Relaxed structures from a DFT study of O substituting for N at the (10-12) twin boundary in WC-type TaN

They can include metastable forms and reference structures, such as a clean host or a free molecule. Learned potentials proposed many of the starting structures, and made any amorphous part.

A slab (N87OTa88, net moment 3.4 μB), relaxed in r2SCAN with the first 24 atoms held:
176
Lattice="5.873 5.8473 0 -5.873 5.8473 0 0 0 40.48" pbc="T T F"
N -4.404 5.223 18.305
N -1.467 5.223 18.305
N 1.469 5.222 18.305
N 4.405 5.223 18.305
Ta -1.467 1.519 19.036
Ta 1.469 1.519 19.036
Ta -1.468 7.366 19.036
Ta 1.469 7.366 19.036
N 0.001 0.54 20.251
Ta -4.404 4.637 20.262
Ta -1.467 4.637 20.262
Ta 1.469 4.637 20.262
Ta 4.405 4.637 20.262
N -2.936 6.387 20.251
N 0.001 6.387 20.251
N 2.937 6.387 20.251
N -2.936 4.034 21.664
N 0.001 4.033 21.664
N 2.937 4.034 21.664
N 0.001 9.881 21.664
Ta 0.001 1.935 21.844
Ta -2.936 7.782 21.844
Ta 0.001 7.782 21.844
Ta 2.937 7.782 21.844
Ta -4.404 6.189 6.499
Ta -1.468 6.19 6.499
Ta 1.469 6.19 6.499
Ta 4.405 6.19 6.499
N 0.001 1.784 7.31
N -2.936 7.632 7.31
N 0.001 7.632 7.31
N 2.937 7.632 7.31
Ta -2.936 3.959 7.607
Ta 0 3.959 7.607
Ta 2.937 3.959 7.607
Ta 0 9.807 7.607
N -4.404 5.428 8.485
N -1.468 5.428 8.485
N 1.469 5.428 8.485
N 4.405 5.428 8.485
Ta -1.468 1.766 8.914
Ta 1.469 1.766 8.914
Ta -1.468 7.613 8.914
Ta 1.468 7.613 8.914
N -2.936 3.222 9.748
N 0 3.222 9.748
N 2.937 3.222 9.748
N 0 9.07 9.748
Ta -2.936 5.388 10.151
Ta 0 5.389 10.151
Ta 2.937 5.388 10.151
Ta 0 11.236 10.151
N -4.405 6.839 11.007
N -1.468 6.839 11.007
N 1.468 6.839 11.007
N 4.405 6.839 11.007
Ta -1.468 3.183 11.417
Ta 1.469 3.183 11.417
Ta -1.468 9.03 11.417
Ta 1.469 9.03 11.417
N -2.936 4.628 12.252
N 0 4.628 12.252
N 2.937 4.628 12.252
N 0 10.475 12.252
Ta 0 0.967 12.67
Ta -2.936 6.815 12.67
Ta 0 6.815 12.67
Ta 2.937 6.815 12.67
N -1.468 2.416 13.511
N 1.469 2.416 13.511
N -1.468 8.264 13.511
N 1.469 8.264 13.511
Ta -4.404 4.599 13.925
Ta -1.468 4.599 13.925
Ta 1.469 4.599 13.925
Ta 4.405 4.599 13.925
N 0.001 0.202 14.76
N -2.936 6.049 14.76
N 0.001 6.049 14.761
N 2.937 6.049 14.761
Ta 0.001 2.39 15.188
Ta -2.936 8.238 15.188
Ta 0.001 8.238 15.188
Ta 2.937 8.238 15.188
N -1.468 3.83 16.015
N 1.469 3.83 16.015
N -1.468 9.678 16.015
N 1.469 9.678 16.015
Ta -4.404 6.025 16.425
Ta -1.467 6.025 16.425
Ta 1.469 6.025 16.425
Ta 4.405 6.025 16.425
N 0.001 1.615 17.299
N -2.936 7.463 17.299
N 0.001 7.463 17.3
N 2.937 7.463 17.3
Ta -2.936 3.787 17.719
Ta 0.001 3.787 17.719
Ta 2.937 3.787 17.719
Ta 0.001 9.635 17.719
N -4.404 6.419 22.873
N -1.467 6.419 22.873
N 1.469 6.419 22.874
N 4.405 6.419 22.874
Ta -1.468 4.219 23.2
Ta 1.469 4.219 23.2
Ta -1.468 10.066 23.2
Ta 1.469 10.066 23.2
N 0 2.778 24.055
N -2.936 8.626 24.055
N 0.001 8.626 24.055
N 2.937 8.625 24.055
Ta 0.001 0.612 24.435
Ta -2.936 6.46 24.434
Ta 0.001 6.459 24.435
Ta 2.937 6.459 24.436
N -4.404 5.004 25.288
N -1.468 5.004 25.288
N 1.469 5.004 25.289
N 4.405 5.004 25.289
Ta -1.467 2.824 25.71
Ta 1.469 2.825 25.711
Ta -1.468 8.672 25.711
Ta 1.469 8.671 25.711
N 0.001 1.373 26.541
N -2.936 7.221 26.541
N 0 7.22 26.541
N 2.937 7.218 26.542
Ta -2.936 5.04 26.96
Ta 0.001 5.04 26.96
Ta 2.937 5.038 26.965
Ta 0 10.887 26.96
N -1.467 3.592 27.799
N 1.471 3.593 27.805
N -1.47 9.441 27.805
N 1.468 9.44 27.8
Ta -4.405 7.258 28.214
Ta -1.467 7.258 28.214
Ta 1.469 7.256 28.217
Ta 4.405 7.256 28.217
N -2.936 5.809 29.027
N 0 5.81 29.029
N 2.937 5.808 29.04
N 0.001 11.658 29.029
Ta -2.936 3.607 29.479
Ta 0.001 3.614 29.483
Ta 2.937 3.616 29.501
Ta 0 9.462 29.483
N -1.465 2.179 30.335
N 1.46 2.181 30.329
N -1.459 8.028 30.329
N 1.466 8.026 30.335
Ta -4.408 5.843 30.694
Ta -1.465 5.843 30.694
Ta 1.464 5.852 30.706
Ta 4.41 5.852 30.706
N -2.936 4.401 31.464
N -0.007 4.415 31.472
N 2.937 4.423 31.547
N 0.008 10.263 31.471
Ta -2.936 7.934 32.044
Ta 0.014 2.185 32.082
Ta -0.013 8.032 32.081
Ta 2.937 8.031 32.082
N -4.392 6.594 32.684
N -1.481 6.594 32.684
N 1.438 6.611 32.695
N 4.435 6.611 32.695
Ta -4.413 4.491 33.212
Ta -1.459 4.491 33.212
Ta 1.49 4.589 33.244
Ta 4.384 4.588 33.244
N -2.936 3.539 33.977
N 0.047 3.608 34.009
N -0.046 9.455 34.01
O 2.937 4.518 34.475

A slab (N87OTa88, net moment 3.4 μB), relaxed in r2SCAN with the first 24 atoms held:
176
Lattice="5.873 5.8473 0 -5.873 5.8473 0 0 0 40.48" pbc="T T F"
N -4.404 5.223 18.305
N -1.467 5.223 18.305
N 1.469 5.222 18.305
N 4.405 5.223 18.305
Ta -1.467 1.519 19.036
Ta 1.469 1.519 19.036
Ta -1.468 7.366 19.036
Ta 1.469 7.366 19.036
N 0.001 0.54 20.251
Ta -4.404 4.637 20.262
Ta -1.467 4.637 20.262
Ta 1.469 4.637 20.262
Ta 4.405 4.637 20.262
N -2.936 6.387 20.251
N 0.001 6.387 20.251
N 2.937 6.387 20.251
N -2.936 4.034 21.664
N 0.001 4.033 21.664
N 2.937 4.034 21.664
N 0.001 9.881 21.664
Ta 0.001 1.935 21.844
Ta -2.936 7.782 21.844
Ta 0.001 7.782 21.844
Ta 2.937 7.782 21.844
Ta -4.404 6.19 6.499
Ta -1.468 6.19 6.499
Ta 1.469 6.19 6.499
Ta 4.405 6.19 6.499
N 0.001 1.784 7.31
N -2.936 7.631 7.31
N 0.001 7.631 7.31
N 2.937 7.632 7.31
Ta -2.936 3.96 7.607
Ta 0 3.96 7.607
Ta 2.937 3.96 7.607
Ta 0 9.807 7.607
N -4.404 5.428 8.485
N -1.468 5.428 8.485
N 1.469 5.428 8.485
N 4.405 5.428 8.485
Ta -1.468 1.766 8.914
Ta 1.469 1.766 8.914
Ta -1.468 7.613 8.914
Ta 1.469 7.613 8.914
N -2.936 3.223 9.748
N 0 3.223 9.748
N 2.937 3.223 9.748
N 0 9.07 9.748
Ta -2.936 5.389 10.151
Ta 0 5.389 10.151
Ta 2.937 5.389 10.151
Ta 0 11.236 10.151
N -4.405 6.839 11.007
N -1.468 6.839 11.007
N 1.469 6.839 11.007
N 4.405 6.839 11.007
Ta -1.468 3.183 11.417
Ta 1.469 3.183 11.417
Ta -1.468 9.03 11.417
Ta 1.469 9.03 11.417
N -2.936 4.628 12.252
N 0 4.628 12.252
N 2.937 4.628 12.252
N 0 10.476 12.252
Ta 0 0.968 12.67
Ta -2.936 6.815 12.67
Ta 0 6.815 12.67
Ta 2.937 6.815 12.67
N -1.468 2.416 13.511
N 1.469 2.416 13.511
N -1.468 8.264 13.511
N 1.469 8.264 13.511
Ta -4.404 4.599 13.925
Ta -1.468 4.599 13.925
Ta 1.469 4.599 13.925
Ta 4.405 4.599 13.925
N 0.001 0.202 14.76
N -2.936 6.049 14.76
N 0.001 6.05 14.76
N 2.937 6.05 14.76
Ta 0.001 2.391 15.188
Ta -2.936 8.238 15.188
Ta 0.001 8.238 15.188
Ta 2.937 8.238 15.188
N -1.468 3.83 16.015
N 1.469 3.83 16.015
N -1.468 9.678 16.015
N 1.469 9.678 16.015
Ta -4.404 6.025 16.425
Ta -1.467 6.025 16.425
Ta 1.469 6.025 16.425
Ta 4.405 6.025 16.425
N 0.001 1.615 17.299
N -2.936 7.463 17.299
N 0.001 7.463 17.3
N 2.937 7.463 17.3
Ta -2.936 3.787 17.719
Ta 0.001 3.787 17.719
Ta 2.937 3.787 17.719
Ta 0.001 9.635 17.719
N -4.404 6.42 22.874
N -1.467 6.42 22.874
N 1.469 6.42 22.874
N 4.405 6.42 22.874
Ta -1.468 4.219 23.2
Ta 1.469 4.22 23.2
Ta -1.468 10.067 23.2
Ta 1.469 10.067 23.2
N 0 2.779 24.056
N -2.936 8.627 24.056
N 0.001 8.627 24.056
N 2.937 8.626 24.056
Ta 0.001 0.613 24.435
Ta -2.936 6.46 24.436
Ta 0.001 6.46 24.436
Ta 2.937 6.46 24.435
N -4.404 5.005 25.289
N -1.468 5.005 25.289
N 1.468 5.005 25.288
N 4.405 5.006 25.288
Ta -1.468 2.826 25.712
Ta 1.469 2.826 25.711
Ta -1.468 8.673 25.711
Ta 1.469 8.673 25.711
N 0.001 1.375 26.542
N -2.936 7.222 26.542
N 0 7.222 26.542
N 2.937 7.222 26.542
Ta -2.936 5.04 26.962
Ta 0 5.04 26.962
Ta 2.937 5.042 26.961
Ta 0.001 10.889 26.961
N -1.468 3.595 27.802
N 1.467 3.595 27.802
N -1.468 9.443 27.8
N 1.47 9.443 27.802
Ta -4.404 7.258 28.217
Ta -1.468 7.259 28.218
Ta 1.468 7.258 28.217
Ta 4.405 7.258 28.218
N -2.931 5.809 29.037
N -0.005 5.809 29.037
N 2.935 5.814 29.031
N 0.002 11.661 29.031
Ta -2.934 3.615 29.489
Ta -0.002 3.615 29.489
Ta 2.936 3.616 29.482
Ta 0.002 9.464 29.482
N -1.468 2.179 30.337
N 1.469 2.185 30.34
N -1.468 8.028 30.34
N 1.468 8.032 30.34
Ta -1.468 5.85 30.696
Ta -4.4 5.855 30.705
Ta 1.463 5.855 30.706
Ta 4.405 5.853 30.702
N -2.936 4.417 31.48
N -0.001 4.417 31.48
N 2.93 4.412 31.47
N 0.007 10.26 31.469
Ta 0.002 2.164 32.089
Ta -2.958 8.049 32.065
Ta 0.022 8.049 32.066
Ta 2.935 8.011 32.089
N -4.378 6.603 32.703
O -1.468 6.593 32.698
N 1.44 6.603 32.704
N 4.404 6.592 32.697
Ta -1.469 4.446 33.235
Ta -4.401 4.494 33.211
Ta 1.464 4.494 33.211
Ta 4.405 4.499 33.213
N -2.939 3.523 33.997
N 0.002 3.523 33.997
N 2.936 3.532 33.973
N 0 9.38 33.973

A slab (N87OTa88, net moment 3.9 μB), relaxed in r2SCAN with the first 24 atoms held:
176
Lattice="5.873 5.8473 0 -5.873 5.8473 0 0 0 40.48" pbc="T T F"
N -4.404 5.223 18.305
N -1.467 5.223 18.305
N 1.469 5.222 18.305
N 4.405 5.223 18.305
Ta -1.467 1.519 19.036
Ta 1.469 1.519 19.036
Ta -1.468 7.366 19.036
Ta 1.469 7.366 19.036
N 0.001 0.54 20.251
Ta -4.404 4.637 20.262
Ta -1.467 4.637 20.262
Ta 1.469 4.637 20.262
Ta 4.405 4.637 20.262
N -2.936 6.387 20.251
N 0.001 6.387 20.251
N 2.937 6.387 20.251
N -2.936 4.034 21.664
N 0.001 4.033 21.664
N 2.937 4.034 21.664
N 0.001 9.881 21.664
Ta 0.001 1.935 21.844
Ta -2.936 7.782 21.844
Ta 0.001 7.782 21.844
Ta 2.937 7.782 21.844
Ta -4.409 6.18 6.489
Ta -1.467 6.179 6.489
Ta 1.475 6.18 6.489
Ta 4.406 6.196 6.452
N -0.013 1.761 7.313
N -2.944 7.627 7.3
N 0.01 7.627 7.3
N 2.952 7.608 7.313
Ta -2.934 3.948 7.607
Ta 0 3.948 7.607
Ta 2.923 3.922 7.597
Ta 0.016 9.769 7.597
N -4.417 5.412 8.48
N -1.468 5.42 8.479
N 1.482 5.413 8.48
O 4.405 5.418 8.499
Ta -1.467 1.776 8.916
Ta 1.463 1.753 8.909
Ta -1.467 7.604 8.907
Ta 1.475 7.6 8.909
N -2.931 3.216 9.743
N -0.003 3.216 9.743
N 2.94 3.225 9.735
N -0.001 9.073 9.735
Ta -2.935 5.384 10.148
Ta -0.001 5.384 10.148
Ta 2.922 5.385 10.171
Ta 0.016 11.232 10.171
N -4.404 6.831 11.005
N -1.468 6.835 11.003
N 1.468 6.831 11.005
N 4.405 6.832 11.002
Ta -1.468 3.179 11.418
Ta 1.467 3.179 11.416
Ta -1.468 9.027 11.413
Ta 1.471 9.026 11.416
N -2.935 4.625 12.249
N 0 4.625 12.249
N 2.934 4.625 12.247
N 0.004 10.472 12.247
Ta 0.001 0.966 12.673
Ta -2.935 6.812 12.669
Ta 0 6.812 12.669
Ta 2.937 6.813 12.673
N -1.468 2.414 13.509
N 1.469 2.414 13.508
N -1.468 8.263 13.506
N 1.469 8.261 13.508
Ta -4.403 4.597 13.925
Ta -1.468 4.598 13.925
Ta 1.468 4.597 13.925
Ta 4.406 4.597 13.925
N 0.001 0.2 14.758
N -2.936 6.048 14.757
N 0.001 6.048 14.757
N 2.937 6.048 14.758
Ta 0.001 2.389 15.188
Ta -2.936 8.236 15.187
Ta 0.001 8.236 15.187
Ta 2.937 8.237 15.189
N -1.468 3.83 16.013
N 1.469 3.83 16.013
N -1.468 9.677 16.012
N 1.469 9.677 16.013
Ta -4.404 6.025 16.425
Ta -1.468 6.025 16.425
Ta 1.469 6.025 16.425
Ta 4.405 6.025 16.425
N 0.001 1.615 17.297
N -2.936 7.462 17.297
N 0.001 7.463 17.297
N 2.937 7.462 17.297
Ta -2.936 3.787 17.719
Ta 0.001 3.787 17.719
Ta 2.937 3.787 17.718
Ta 0.001 9.635 17.719
N -4.404 6.42 22.874
N -1.468 6.42 22.873
N 1.469 6.42 22.873
N 4.405 6.42 22.873
Ta -1.468 4.219 23.2
Ta 1.469 4.219 23.2
Ta -1.468 10.067 23.2
Ta 1.469 10.067 23.2
N 0 2.779 24.055
N -2.936 8.626 24.055
N 0 8.626 24.055
N 2.937 8.626 24.055
Ta 0.001 0.613 24.435
Ta -2.936 6.46 24.435
Ta 0.001 6.46 24.435
Ta 2.937 6.46 24.435
N -4.404 5.005 25.288
N -1.468 5.005 25.288
N 1.469 5.005 25.288
N 4.405 5.005 25.288
Ta -1.468 2.826 25.711
Ta 1.469 2.826 25.711
Ta -1.468 8.673 25.711
Ta 1.469 8.673 25.711
N 0.001 1.374 26.54
N -2.936 7.222 26.54
N 0.001 7.222 26.54
N 2.937 7.222 26.54
Ta -2.936 5.041 26.961
Ta 0.001 5.042 26.961
Ta 2.937 5.041 26.961
Ta 0.001 10.889 26.961
N -1.468 3.595 27.801
N 1.469 3.595 27.801
N -1.468 9.443 27.801
N 1.469 9.443 27.801
Ta -4.404 7.259 28.217
Ta -1.467 7.259 28.217
Ta 1.469 7.259 28.217
Ta 4.405 7.259 28.217
N -2.936 5.813 29.03
N 0 5.813 29.03
N 2.937 5.813 29.03
N 0.001 11.66 29.03
Ta -2.936 3.615 29.486
Ta 0.001 3.615 29.486
Ta 2.937 3.615 29.486
Ta 0.001 9.462 29.486
N -1.467 2.186 30.337
N 1.469 2.186 30.337
N -1.467 8.033 30.337
N 1.469 8.033 30.337
Ta -4.404 5.858 30.701
Ta -1.468 5.858 30.701
Ta 1.469 5.858 30.701
Ta 4.405 5.858 30.701
N -2.936 4.421 31.467
N 0.001 4.421 31.467
N 2.937 4.421 31.467
N 0.001 10.268 31.467
Ta 0 2.182 32.093
Ta -2.936 8.029 32.093
Ta 0 8.03 32.093
Ta 2.937 8.029 32.093
N -4.404 6.61 32.694
N -1.468 6.61 32.694
N 1.469 6.61 32.694
N 4.405 6.609 32.694
Ta -4.405 4.514 33.213
Ta -1.468 4.514 33.213
Ta 1.468 4.514 33.213
Ta 4.405 4.514 33.213
N -2.936 3.551 33.978
N 0 3.552 33.978
N 2.937 3.552 33.978
N 0 9.399 33.978
